Relaxed structures from a DFT study of Si2Cl6 adsorbed on Co/Si-terminated CoSi(100) precovered with 3.4 PF3 per nm²

They can include metastable forms and reference structures, such as a clean host or a free molecule. Learned potentials proposed many of the starting structures, and made any amorphous part.

A slab (Cl6Co48F12P4Si50), relaxed in rev-vdW-DF2 with the first 48 atoms held:
120
Lattice="12.4992 0 0 -3.1248 9.3744 0 0 0 30" pbc="T T F"
Co 0 2.219 6
Co 6.25 2.219 6
Co 3.125 5.344 6
Co 9.374 5.344 6
Co 0 8.469 6
Co 6.25 8.469 6
Si 0.983 0 6.055
Si 7.232 0 6.055
Si 4.107 3.125 6.055
Si 10.357 3.125 6.055
Si 0.983 6.25 6.055
Si 7.232 6.25 6.055
Si 4.687 0.58 6.874
Si 10.937 0.58 6.874
Co 2.468 1.562 6.929
Co 8.718 1.562 6.929
Si 1.562 3.704 6.874
Si 7.812 3.704 6.874
Co -0.657 4.687 6.929
Co 5.593 4.687 6.929
Si -1.562 6.829 6.874
Si 4.687 6.829 6.874
Co 2.468 7.812 6.929
Co 8.718 7.812 6.929
Co 4.687 2.468 8.21
Co 10.937 2.468 8.21
Co 1.562 5.593 8.21
Co 7.812 5.593 8.21
Co -1.562 8.718 8.21
Co 4.687 8.718 8.21
Si 0.58 1.562 8.264
Si 6.829 1.562 8.264
Si 3.704 4.687 8.264
Si 9.954 4.687 8.264
Si 0.58 7.812 8.264
Si 6.829 7.812 8.264
Co 5.344 0 9.139
Co 11.594 0 9.139
Si 3.125 0.983 9.084
Si 9.374 0.983 9.084
Co 2.219 3.125 9.139
Co 8.469 3.125 9.139
Si 0 4.107 9.084
Si 6.25 4.107 9.084
Co -0.906 6.25 9.139
Co 5.344 6.25 9.139
Si 3.125 7.232 9.084
Si 9.374 7.232 9.084
Co 0.018 2.223 10.431
Co 6.265 2.221 10.425
Co 3.138 5.337 10.42
Co 9.386 5.343 10.421
Co 0.02 8.46 10.423
Co 6.264 8.475 10.422
Si 7.238 0.005 10.485
Si 4.115 3.127 10.488
Si 10.36 3.134 10.489
Si 0.984 6.25 10.491
Si 7.239 6.255 10.493
Si -2.137 9.373 10.482
Si 4.705 0.563 11.308
Si 10.954 0.57 11.296
Co 2.484 1.54 11.306
Co 8.709 1.563 11.348
Si 1.589 3.689 11.302
Si 7.829 3.692 11.304
Co -0.66 4.685 11.346
Co 5.588 4.701 11.338
Si -1.551 6.807 11.3
Si 4.699 6.827 11.293
Co 2.476 7.802 11.312
Co 8.708 7.815 11.347
Co 10.961 2.449 12.593
Co 4.732 2.47 12.607
Co 1.607 5.592 12.604
Co 7.854 5.564 12.61
Co -1.528 8.685 12.581
Co 4.729 8.707 12.599
Si 0.601 1.509 12.832
Si 6.836 1.498 12.857
Si 3.724 4.644 12.86
Si 9.963 4.609 12.892
Si 0.584 7.759 12.868
Si 6.857 7.754 12.867
Si 3.193 0.898 13.407
Si 9.464 0.878 13.435
Si 0.093 3.997 13.415
Si 6.299 4.035 13.428
Si 9.448 7.141 13.444
Si 3.187 7.162 13.41
Co 2.204 3.032 13.455
Co 2.185 9.283 13.491
Co 8.461 2.979 13.579
Co -0.906 6.116 13.553
Co 5.36 6.16 13.554
Co 8.506 9.273 13.557
P 12.031 0.218 15.558
P 8.358 3.043 15.637
P -0.603 6.031 15.593
P 5.424 6.55 15.578
Cl 5.638 0.145 16.03
Cl 2.765 3.345 15.998
F 5.507 8.064 16.046
F 1.041 0.148 16.054
F 11.707 1.631 16.194
F 0.799 6.507 16.163
F 6.923 3.137 16.334
F 9.022 4.244 16.425
F -0.643 4.646 16.37
F 8.906 1.869 16.549
F 6.59 6.003 16.494
F 4.21 6.149 16.515
F -1.529 6.826 16.601
F 8.282 8.699 16.7
Si 4.757 0.68 17.852
Si 3.276 2.55 17.855
Cl 0.603 8.459 18.593
Cl 1.555 2.016 18.812
Cl 4.2 4.041 18.901
Cl 6.327 1.104 19.089

A slab (Cl6Co48F12P4Si50), relaxed in rev-vdW-DF2 with the first 48 atoms held:
120
Lattice="12.4992 0 0 -3.1248 9.3744 0 0 0 30" pbc="T T F"
Co 0 2.219 6
Co 6.25 2.219 6
Co 3.125 5.344 6
Co 9.374 5.344 6
Co 0 8.469 6
Co 6.25 8.469 6
Si 0.983 0 6.055
Si 7.232 0 6.055
Si 4.107 3.125 6.055
Si 10.357 3.125 6.055
Si 0.983 6.25 6.055
Si 7.232 6.25 6.055
Si 4.687 0.58 6.874
Si 10.937 0.58 6.874
Co 2.468 1.562 6.929
Co 8.718 1.562 6.929
Si 1.562 3.704 6.874
Si 7.812 3.704 6.874
Co -0.657 4.687 6.929
Co 5.593 4.687 6.929
Si -1.562 6.829 6.874
Si 4.687 6.829 6.874
Co 2.468 7.812 6.929
Co 8.718 7.812 6.929
Co 4.687 2.468 8.21
Co 10.937 2.468 8.21
Co 1.562 5.593 8.21
Co 7.812 5.593 8.21
Co -1.562 8.718 8.21
Co 4.687 8.718 8.21
Si 0.58 1.562 8.264
Si 6.829 1.562 8.264
Si 3.704 4.687 8.264
Si 9.954 4.687 8.264
Si 0.58 7.812 8.264
Si 6.829 7.812 8.264
Co 5.344 0 9.139
Co 11.594 0 9.139
Si 3.125 0.983 9.084
Si 9.374 0.983 9.084
Co 2.219 3.125 9.139
Co 8.469 3.125 9.139
Si 0 4.107 9.084
Si 6.25 4.107 9.084
Co -0.906 6.25 9.139
Co 5.344 6.25 9.139
Si 3.125 7.232 9.084
Si 9.374 7.232 9.084
Co 0.014 2.22 10.422
Co 6.265 2.216 10.419
Co 3.143 5.336 10.425
Co 9.388 5.346 10.421
Co 0.019 8.474 10.423
Co 6.26 8.472 10.427
Si 0.989 0.009 10.49
Si 7.236 0.004 10.495
Si 4.112 3.126 10.493
Si 10.361 3.128 10.492
Si 0.985 6.252 10.481
Si 7.238 6.253 10.486
Si 4.701 0.563 11.299
Si 10.952 0.567 11.301
Si 1.58 3.69 11.292
Si 7.828 3.696 11.299
Co -0.666 4.684 11.343
Co 5.6 4.687 11.319
Si -1.54 6.812 11.294
Si 4.702 6.821 11.312
Co 2.481 7.785 11.291
Co 8.708 7.814 11.337
Co 2.468 1.563 11.355
Co 8.714 1.567 11.355
Co 10.982 2.441 12.604
Co 4.737 2.47 12.604
Co 1.589 5.576 12.583
Co 7.854 5.577 12.605
Co -1.525 8.685 12.585
Co 4.73 8.722 12.619
Si 3.715 4.651 12.846
Si 0.604 1.492 12.876
Si 6.849 1.516 12.88
Si 9.972 4.614 12.88
Si 6.84 7.75 12.858
Si 0.597 7.754 12.874
Si 0.089 4 13.421
Si 6.31 4.041 13.414
Si 9.451 7.126 13.405
Si 3.178 7.168 13.403
Co 2.195 9.298 13.409
Si 3.217 0.887 13.456
Si 9.459 0.892 13.456
Co 2.24 3.024 13.544
Co 5.306 6.166 13.52
Co 8.483 3.01 13.565
Co -0.894 6.109 13.558
Co 8.497 9.246 13.554
P 2.603 3.235 15.562
P 8.464 3.199 15.614
P -0.809 6.16 15.618
P 8.81 9.272 15.59
Cl 5.546 6.397 15.966
F -2.199 9.22 16.126
F 3.956 2.69 16.188
F 2.72 4.709 16.156
F 7.869 4.516 16.268
F 9.804 3.18 16.449
F -0.127 4.986 16.441
F -0.083 7.353 16.36
F 11.46 1.115 16.475
F 7.641 2.168 16.493
F 10.342 6.194 16.45
F 8.233 8.119 16.507
Cl 2.824 8.365 16.531
F 1.629 2.654 16.66
Si 4.472 7.502 17.395
Cl 5.691 8.975 18.104
Cl 4.941 4.314 18.992
Cl 1.873 5.673 19.144
Si 3.877 6.05 19.169
Cl 4.363 6.972 20.929

A slab (Cl6Co48F12P4Si50), relaxed in rev-vdW-DF2 with the first 48 atoms held:
120
Lattice="12.4992 0 0 -3.1248 9.3744 0 0 0 30" pbc="T T F"
Co 0 2.219 6
Co 6.25 2.219 6
Co 3.125 5.344 6
Co 9.374 5.344 6
Co 0 8.469 6
Co 6.25 8.469 6
Si 0.983 0 6.055
Si 7.232 0 6.055
Si 4.107 3.125 6.055
Si 10.357 3.125 6.055
Si 0.983 6.25 6.055
Si 7.232 6.25 6.055
Si 4.687 0.58 6.874
Si 10.937 0.58 6.874
Co 2.468 1.562 6.929
Co 8.718 1.562 6.929
Si 1.562 3.704 6.874
Si 7.812 3.704 6.874
Co -0.657 4.687 6.929
Co 5.593 4.687 6.929
Si -1.562 6.829 6.874
Si 4.687 6.829 6.874
Co 2.468 7.812 6.929
Co 8.718 7.812 6.929
Co 4.687 2.468 8.21
Co 10.937 2.468 8.21
Co 1.562 5.593 8.21
Co 7.812 5.593 8.21
Co -1.562 8.718 8.21
Co 4.687 8.718 8.21
Si 0.58 1.562 8.264
Si 6.829 1.562 8.264
Si 3.704 4.687 8.264
Si 9.954 4.687 8.264
Si 0.58 7.812 8.264
Si 6.829 7.812 8.264
Co 5.344 0 9.139
Co 11.594 0 9.139
Si 3.125 0.983 9.084
Si 9.374 0.983 9.084
Co 2.219 3.125 9.139
Co 8.469 3.125 9.139
Si 0 4.107 9.084
Si 6.25 4.107 9.084
Co -0.906 6.25 9.139
Co 5.344 6.25 9.139
Si 3.125 7.232 9.084
Si 9.374 7.232 9.084
Co 0.026 2.225 10.422
Co 6.264 2.22 10.416
Co 3.133 5.344 10.42
Co 9.402 5.342 10.434
Co 0.014 8.462 10.416
Co 6.264 8.472 10.418
Si 0.99 0.014 10.493
Si 7.233 0.013 10.484
Si 4.11 3.123 10.483
Si 10.365 3.126 10.495
Si 0.986 6.247 10.489
Si 7.242 6.249 10.477
Si 4.682 0.578 11.298
Si 10.963 0.553 11.3
Co 2.457 1.583 11.346
Co 8.715 1.561 11.347
Si 1.575 3.691 11.32
Si 7.829 3.683 11.299
Co 5.582 4.692 11.325
Si -1.519 6.805 11.308
Si 4.697 6.826 11.284
Co 2.454 7.825 11.334
Co 8.724 7.804 11.324
Co -0.642 4.662 11.36
Co 10.993 2.418 12.584
Co 4.707 2.457 12.594
Co 1.599 5.574 12.607
Co 7.84 5.559 12.584
Co -1.517 8.716 12.595
Co 4.717 8.702 12.584
Si 3.699 4.641 12.8
Si 6.841 7.747 12.828
Si 0.635 1.51 12.937
Si 6.827 1.505 12.861
Si 9.963 4.606 12.887
Si 0.583 7.761 12.851
Si 9.458 0.873 13.438
Si 6.296 4.033 13.414
Si 9.476 7.091 13.366
Si 3.175 7.153 13.413
Si 3.168 0.917 13.474
Si 0.065 4.018 13.495
Co -0.905 6.134 13.521
Co 5.344 6.156 13.534
Co 8.487 9.194 13.55
Co 2.213 9.274 13.55
Co 8.454 2.981 13.563
Co 2.206 3.061 13.789
P 5.424 0.1 15.603
Cl -0.92 2.89 15.634
P 8.334 3.13 15.636
P 5.394 6.591 15.565
P 8.792 8.827 15.579
Cl 3.468 3.874 15.657
Si 1.324 3.241 15.922
Cl -0.592 6.428 15.896
F 5.951 8.014 15.986
F 8.566 7.35 16.136
F -2.217 8.964 16.08
F 6.828 0.172 16.318
F 4.781 1.354 16.3
F 6.879 3.126 16.266
F 8.862 4.434 16.346
F 4.042 6.721 16.376
F 1.628 8.393 16.525
F 8.943 2.06 16.619
F 6.19 5.741 16.622
F 11.203 0.191 16.77
Si 0.471 5.053 17.177
Cl 1.671 1.952 17.516
Cl 1.838 6.07 18.307
Cl -0.961 4.472 18.531

A slab (Cl6Co48F12P4Si50), relaxed in rev-vdW-DF2 with the first 48 atoms held:
120
Lattice="12.4992 0 0 -3.1248 9.3744 0 0 0 30" pbc="T T F"
Co 0 2.219 6
Co 6.25 2.219 6
Co 3.125 5.344 6
Co 9.374 5.344 6
Co 0 8.469 6
Co 6.25 8.469 6
Si 0.983 0 6.055
Si 7.232 0 6.055
Si 4.107 3.125 6.055
Si 10.357 3.125 6.055
Si 0.983 6.25 6.055
Si 7.232 6.25 6.055
Si 4.687 0.58 6.874
Si 10.937 0.58 6.874
Co 2.468 1.562 6.929
Co 8.718 1.562 6.929
Si 1.562 3.704 6.874
Si 7.812 3.704 6.874
Co -0.657 4.687 6.929
Co 5.593 4.687 6.929
Si -1.562 6.829 6.874
Si 4.687 6.829 6.874
Co 2.468 7.812 6.929
Co 8.718 7.812 6.929
Co 4.687 2.468 8.21
Co 10.937 2.468 8.21
Co 1.562 5.593 8.21
Co 7.812 5.593 8.21
Co -1.562 8.718 8.21
Co 4.687 8.718 8.21
Si 0.58 1.562 8.264
Si 6.829 1.562 8.264
Si 3.704 4.687 8.264
Si 9.954 4.687 8.264
Si 0.58 7.812 8.264
Si 6.829 7.812 8.264
Co 5.344 0 9.139
Co 11.594 0 9.139
Si 3.125 0.983 9.084
Si 9.374 0.983 9.084
Co 2.219 3.125 9.139
Co 8.469 3.125 9.139
Si 0 4.107 9.084
Si 6.25 4.107 9.084
Co -0.906 6.25 9.139
Co 5.344 6.25 9.139
Si 3.125 7.232 9.084
Si 9.374 7.232 9.084
Co 0.017 2.228 10.426
Co 6.26 2.22 10.428
Co 3.136 5.338 10.42
Co 9.389 5.347 10.419
Co 0.019 8.459 10.423
Co 6.264 8.472 10.42
Si 0.987 0.002 10.479
Si 7.237 -0.001 10.485
Si 4.109 3.126 10.496
Si 10.363 3.14 10.49
Si 0.985 6.248 10.497
Si 7.238 6.255 10.492
Si 4.701 0.563 11.314
Si 10.956 0.573 11.289
Co 2.485 1.532 11.298
Co 8.71 1.562 11.334
Si 1.577 3.691 11.301
Si 7.833 3.693 11.297
Co 5.588 4.693 11.343
Si -1.551 6.814 11.299
Si 4.703 6.818 11.298
Co 2.481 7.798 11.318
Co 8.706 7.817 11.344
Co -0.66 4.692 11.358
Co 4.727 2.471 12.62
Co 10.965 2.45 12.588
Co 1.611 5.596 12.617
Co 7.861 5.564 12.603
Co -1.53 8.7 12.578
Co 4.735 8.699 12.601
Si 0.601 1.517 12.845
Si 6.841 1.497 12.837
Si 0.59 7.774 12.848
Si 3.726 4.643 12.887
Si 9.974 4.617 12.9
Si 6.855 7.744 12.877
Si 3.191 0.914 13.429
Si 9.458 0.875 13.406
Co 2.194 3.049 13.409
Si 6.324 4.015 13.425
Si 3.203 7.159 13.427
Si 9.447 7.151 13.435
Si 0.09 4.021 13.46
Co 2.2 9.279 13.489
Co 8.491 9.274 13.547
Co 8.474 2.979 13.561
Co 5.373 6.132 13.559
Co -0.902 6.153 13.552
P 11.87 0.202 15.57
P 8.531 2.959 15.622
P 5.518 6.268 15.61
P -0.653 6.395 15.589
Cl 5.89 0.372 15.925
F 11.755 1.674 16.148
F 0.003 7.753 16.094
F -2.364 9.226 16.237
F 6.931 6.112 16.303
F 5.093 7.61 16.337
F 8.884 1.625 16.408
F 9.537 3.901 16.395
F 0.267 5.42 16.435
F 7.232 3.321 16.462
F 4.71 5.277 16.544
Cl 2.808 2.434 16.599
F -1.89 6.408 16.571
F 7.822 8.865 16.634
Si 5.389 0.253 17.957
Si 3.483 1.605 18.357
Cl 2.005 7.676 18.491
Cl 6.978 1.002 18.997
Cl 2.009 0.477 19.209
Cl 4.006 3.129 19.616

A slab (Cl6Co48F12P4Si50), relaxed in rev-vdW-DF2 with the first 48 atoms held:
120
Lattice="12.4992 0 0 -3.1248 9.3744 0 0 0 30" pbc="T T F"
Co 0 2.219 6
Co 6.25 2.219 6
Co 3.125 5.344 6
Co 9.374 5.344 6
Co 0 8.469 6
Co 6.25 8.469 6
Si 0.983 0 6.055
Si 7.232 0 6.055
Si 4.107 3.125 6.055
Si 10.357 3.125 6.055
Si 0.983 6.25 6.055
Si 7.232 6.25 6.055
Si 4.687 0.58 6.874
Si 10.937 0.58 6.874
Co 2.468 1.562 6.929
Co 8.718 1.562 6.929
Si 1.562 3.704 6.874
Si 7.812 3.704 6.874
Co -0.657 4.687 6.929
Co 5.593 4.687 6.929
Si -1.562 6.829 6.874
Si 4.687 6.829 6.874
Co 2.468 7.812 6.929
Co 8.718 7.812 6.929
Co 4.687 2.468 8.21
Co 10.937 2.468 8.21
Co 1.562 5.593 8.21
Co 7.812 5.593 8.21
Co -1.562 8.718 8.21
Co 4.687 8.718 8.21
Si 0.58 1.562 8.264
Si 6.829 1.562 8.264
Si 3.704 4.687 8.264
Si 9.954 4.687 8.264
Si 0.58 7.812 8.264
Si 6.829 7.812 8.264
Co 5.344 0 9.139
Co 11.594 0 9.139
Si 3.125 0.983 9.084
Si 9.374 0.983 9.084
Co 2.219 3.125 9.139
Co 8.469 3.125 9.139
Si 0 4.107 9.084
Si 6.25 4.107 9.084
Co -0.906 6.25 9.139
Co 5.344 6.25 9.139
Si 3.125 7.232 9.084
Si 9.374 7.232 9.084
Co 0.018 2.211 10.425
Co 6.263 2.221 10.421
Co 3.135 5.348 10.427
Co 9.393 5.349 10.423
Co 0.015 8.465 10.419
Co 6.263 8.47 10.422
Si 0.987 0.001 10.493
Si 7.236 0.003 10.492
Si 4.113 3.128 10.486
Si 10.359 3.127 10.481
Si 0.987 6.253 10.495
Si 7.239 6.259 10.49
Si 4.703 0.571 11.299
Si 10.954 0.566 11.292
Co 2.475 1.562 11.319
Co 8.708 1.56 11.343
Si 1.578 3.696 11.312
Si 7.834 3.688 11.294
Co -0.644 4.661 11.291
Co 5.584 4.689 11.337
Si -1.549 6.813 11.3
Si 4.702 6.817 11.301
Co 2.465 7.817 11.355
Co 8.717 7.813 11.355
Co 4.729 2.452 12.605
Co 10.963 2.452 12.583
Co 1.605 5.598 12.619
Co 7.85 5.56 12.585
Co -1.512 8.72 12.604
Co 4.732 8.691 12.604
Si 0.59 1.526 12.845
Si 6.847 1.489 12.881
Si 3.716 4.625 12.859
Si 9.971 4.629 12.874
Si 6.854 7.742 12.875
Si 0.599 7.766 12.88
Si 3.185 0.917 13.414
Si 9.463 0.875 13.42
Si 0.053 4.043 13.403
Si 6.326 4.002 13.405
Co -0.93 6.173 13.409
Co 2.181 3.041 13.52
Si 3.209 7.142 13.456
Si 9.467 7.137 13.456
Co 8.489 9.274 13.544
Co 8.48 2.984 13.559
Co 5.372 6.122 13.555
Co 2.233 9.259 13.565
P 5.334 0.074 15.614
P 11.978 0.113 15.562
P 8.563 3.03 15.619
P 5.687 6.148 15.59
Cl 2.414 3.272 15.971
F 7.178 6.091 16.125
F -0.413 1.588 16.156
F -2.289 8.951 16.186
F 4.744 1.393 16.266
F 9.237 1.85 16.439
F 7.214 3.069 16.449
F 9.295 4.217 16.364
F 6.671 0.047 16.454
F 5.106 4.999 16.508
Cl -0.302 5.253 16.524
F 5.218 7.369 16.474
F 1.378 8.422 16.49
F 7.883 8.9 16.66
Si 1.342 4.385 17.394
Cl 2.564 5.855 18.102
Cl 1.796 1.205 19.008
Cl 11.228 2.565 19.132
Si 0.733 2.942 19.17
Cl 1.207 3.871 20.93

A slab (Cl6Co48F12P4Si50), relaxed in rev-vdW-DF2 with the first 48 atoms held:
120
Lattice="12.4992 0 0 -3.1248 9.3744 0 0 0 30" pbc="T T F"
Co 0 2.219 6
Co 6.25 2.219 6
Co 3.125 5.344 6
Co 9.374 5.344 6
Co 0 8.469 6
Co 6.25 8.469 6
Si 0.983 0 6.055
Si 7.232 0 6.055
Si 4.107 3.125 6.055
Si 10.357 3.125 6.055
Si 0.983 6.25 6.055
Si 7.232 6.25 6.055
Si 4.687 0.58 6.874
Si 10.937 0.58 6.874
Co 2.468 1.562 6.929
Co 8.718 1.562 6.929
Si 1.562 3.704 6.874
Si 7.812 3.704 6.874
Co -0.657 4.687 6.929
Co 5.593 4.687 6.929
Si -1.562 6.829 6.874
Si 4.687 6.829 6.874
Co 2.468 7.812 6.929
Co 8.718 7.812 6.929
Co 4.687 2.468 8.21
Co 10.937 2.468 8.21
Co 1.562 5.593 8.21
Co 7.812 5.593 8.21
Co -1.562 8.718 8.21
Co 4.687 8.718 8.21
Si 0.58 1.562 8.264
Si 6.829 1.562 8.264
Si 3.704 4.687 8.264
Si 9.954 4.687 8.264
Si 0.58 7.812 8.264
Si 6.829 7.812 8.264
Co 5.344 0 9.139
Co 11.594 0 9.139
Si 3.125 0.983 9.084
Si 9.374 0.983 9.084
Co 2.219 3.125 9.139
Co 8.469 3.125 9.139
Si 0 4.107 9.084
Si 6.25 4.107 9.084
Co -0.906 6.25 9.139
Co 5.344 6.25 9.139
Si 3.125 7.232 9.084
Si 9.374 7.232 9.084
Co 0.014 2.222 10.421
Co 6.263 2.204 10.418
Co 3.141 5.344 10.42
Co 9.383 5.349 10.426
Co 0.02 8.475 10.428
Co 6.263 8.472 10.423
Si 0.99 0.007 10.492
Si 4.11 3.12 10.482
Si 10.36 3.133 10.488
Si 0.986 6.262 10.485
Si 7.236 6.252 10.499
Si 4.112 9.371 10.495
Si 4.704 0.558 11.319
Si 10.957 0.57 11.295
Co 2.465 1.567 11.35
Co 8.718 1.564 11.339
Si 1.58 3.697 11.287
Si 7.823 3.693 11.303
Co -0.669 4.689 11.338
Co 5.607 4.659 11.285
Si -1.547 6.814 11.301
Si 4.7 6.816 11.297
Co 2.482 7.798 11.331
Co 8.708 7.815 11.353
Co 10.981 2.45 12.596
Co 4.73 2.471 12.593
Co 1.589 5.579 12.579
Co 7.853 5.572 12.627
Co -1.524 8.689 12.594
Co 4.742 8.718 12.617
Si 6.836 1.515 12.836
Si 3.718 4.659 12.834
Si 0.609 1.502 12.867
Si 9.968 4.611 12.887
Si 0.597 7.755 12.869
Si 6.86 7.756 12.896
Si 9.461 0.89 13.427
Si 0.087 4.004 13.409
Si 6.297 4.048 13.413
Co 5.322 6.174 13.409
Si 9.454 7.141 13.442
Si 3.197 0.905 13.451
Co 2.242 3.037 13.54
Si 3.215 7.153 13.451
Co 2.189 9.292 13.493
Co 8.475 2.983 13.562
Co -0.892 6.11 13.559
Co 8.501 9.268 13.554
P 11.799 0.139 15.59
P 8.453 3.127 15.62
P 2.581 3.327 15.553
P -0.635 6.166 15.605
Cl 5.906 0.391 15.882
F 2.509 4.807 16.11
F 11.463 1.553 16.217
F 3.992 2.967 16.184
F 0.564 7.036 16.18
F 9.488 4.079 16.346
F -2.415 9.336 16.281
F 7.156 3.676 16.357
F -0.315 4.849 16.429
F 8.674 1.86 16.548
F -1.764 6.708 16.568
F 7.828 8.634 16.595
F 1.689 2.647 16.663
Cl 4.744 6.936 17.147
Si 5.443 0.11 17.913
Cl 3.425 0.032 18.177
Si 3.461 7.538 18.63
Cl 6.179 1.741 18.896
Cl 2.134 6.054 19.081
Cl 4.553 7.995 20.299

A slab (Cl6Co48F12P4Si50), relaxed in rev-vdW-DF2 with the first 48 atoms held:
120
Lattice="12.4992 0 0 -3.1248 9.3744 0 0 0 30" pbc="T T F"
Co 0 2.219 6
Co 6.25 2.219 6
Co 3.125 5.344 6
Co 9.374 5.344 6
Co 0 8.469 6
Co 6.25 8.469 6
Si 0.983 0 6.055
Si 7.232 0 6.055
Si 4.107 3.125 6.055
Si 10.357 3.125 6.055
Si 0.983 6.25 6.055
Si 7.232 6.25 6.055
Si 4.687 0.58 6.874
Si 10.937 0.58 6.874
Co 2.468 1.562 6.929
Co 8.718 1.562 6.929
Si 1.562 3.704 6.874
Si 7.812 3.704 6.874
Co -0.657 4.687 6.929
Co 5.593 4.687 6.929
Si -1.562 6.829 6.874
Si 4.687 6.829 6.874
Co 2.468 7.812 6.929
Co 8.718 7.812 6.929
Co 4.687 2.468 8.21
Co 10.937 2.468 8.21
Co 1.562 5.593 8.21
Co 7.812 5.593 8.21
Co -1.562 8.718 8.21
Co 4.687 8.718 8.21
Si 0.58 1.562 8.264
Si 6.829 1.562 8.264
Si 3.704 4.687 8.264
Si 9.954 4.687 8.264
Si 0.58 7.812 8.264
Si 6.829 7.812 8.264
Co 5.344 0 9.139
Co 11.594 0 9.139
Si 3.125 0.983 9.084
Si 9.374 0.983 9.084
Co 2.219 3.125 9.139
Co 8.469 3.125 9.139
Si 0 4.107 9.084
Si 6.25 4.107 9.084
Co -0.906 6.25 9.139
Co 5.344 6.25 9.139
Si 3.125 7.232 9.084
Si 9.374 7.232 9.084
Co 0.007 2.223 10.424
Co 6.266 2.212 10.418
Co 9.398 5.346 10.418
Co 3.137 5.357 10.426
Co 0.021 8.47 10.422
Co 6.262 8.471 10.419
Si 0.987 0.005 10.487
Si 4.111 3.13 10.471
Si 10.361 3.122 10.497
Si 0.993 6.265 10.499
Si 7.237 6.255 10.476
Si 4.107 9.361 10.494
Si 4.698 0.564 11.309
Si 10.946 0.557 11.308
Co 2.45 1.576 11.328
Si 1.576 3.706 11.29
Si 7.844 3.679 11.286
Co -0.659 4.686 11.347
Co 5.609 4.673 11.302
Si -1.539 6.81 11.297
Si 4.697 6.793 11.347
Co 8.712 7.807 11.335
Co 8.718 1.55 11.355
Co 2.475 7.798 11.385
Co 10.964 2.428 12.615
Co 4.716 2.491 12.57
Co 1.599 5.581 12.612
Co 7.872 5.561 12.569
Co -1.521 8.684 12.588
Co 4.714 8.687 12.59
Si 6.827 1.481 12.842
Si 3.705 4.672 12.828
Si 0.59 1.487 12.868
Si 9.97 4.593 12.882
Si 0.593 7.74 12.867
Si 6.831 7.729 12.862
Si 3.175 0.926 13.41
Si 0.087 3.994 13.416
Si 6.343 3.975 13.376
Si 9.448 7.117 13.41
Si 9.436 0.85 13.487
Co 2.229 3.023 13.537
Co 5.411 6.044 13.505
Co 2.137 9.33 13.491
Co 8.471 2.979 13.559
Co -0.912 6.093 13.568
Si 3.229 7.185 13.648
Co 8.497 9.226 13.55
P 2.535 3.287 15.567
P 8.356 3.294 15.611
P -0.796 6.063 15.637
P 8.84 9.313 15.595
Cl 5.205 0.009 15.764
Cl 5.383 5.989 15.752
Si 3.701 7.686 15.986
F 2.379 4.76 16.126
F 8.358 4.797 16.097
F -2.152 9.239 16.075
F 3.936 2.965 16.209
Cl 5.239 9.156 16.163
F 11.563 1.227 16.402
F 7.074 2.817 16.392
F -0.546 4.683 16.38
F 0.328 6.904 16.352
F -2.009 6.525 16.53
F 1.632 2.565 16.633
F 9.445 2.765 16.613
F 8.244 8.236 16.571
Si 3.428 7.379 18.35
Cl 1.998 6.037 18.952
Cl 5.228 6.762 19.124
Cl 2.952 9.21 19.149
